DFT results

CdZn5Se3S3 [Pmm2] was studied in HSE, where its calculated E_g^dir equals 2.12 eV, its ρ equals 4.79 g cm⁻³ and its energy above the lowest-energy combination of other phases equals 26 meV atom⁻¹.
Within HSE, PtPdSe₂ [#47] is found to have a calculated E_g^dir of 0.76 eV and a calculated E_g (with SOC) of 0.15 eV.
Within HSE, ScGdNaKS₄ [#11] is found to have a calculated E_g^dir of 2.79 eV.
Within HSE, Ge₃As₂P [#12] is found to have a calculated E_g^dir of 0.91 eV.